compound  space group  theory  unscreened Drude plasma energy [eV]  energy of the lowest plasmon mode [eV]  −Re(ε)/Im(ε) at a wavelength of 633 nm  percentage of solar radiation absorbed by an opaque slab [%]  daylight transmittance of a 10 nm film [%]  interband ε<sub>2</sub> averaged over 800–2500 nm
Sc<sub>2</sub>PdCu  Fm-3m  r2SCAN  5.83  12.42  0.81  38  60  12
La7Ag  Fm-3m  r2SCAN  3.08  9.66  0.86  25  20  71